We ran PBEsol on r2SCAN geometries on the O PKA in HfO2 (monoclinic baddeleyite, a < b < c, β = 99°, PKA site CN = 4 (Hf), N = 192 atoms, T = 0 K, recoil angle ≈ 3° to [100] and 61° to a bonded neighbor's direction, O atom 2.8 Å ahead at impact parameter 1.1 Å, E_PKA = 42.8 eV, one MD run) (remark: not checked against measurements) and found that its potential energy over the perfect crystal's (at the trajectory's highest frame) is 28.58 eV.

We ran RPBE on r2SCAN geometries on a recoiling Sb atom in Sb2Te3 (tetradymite structure, bonded to 6 Te, 140-atom cell at 0 K, at r2SCAN+rVV10's lattice, kicked along [-0.84 1 -0.16 -0.28], 14° from pointing at a bonded neighbour, on a line that passes 0.8 Å from the Te atom 3.1 Å ahead, one trajectory after a recoil of 10.9 eV) (remark: not checked against measurements) and found that its potential energy over the perfect crystal's (at the trajectory's highest frame) is 6.65 eV.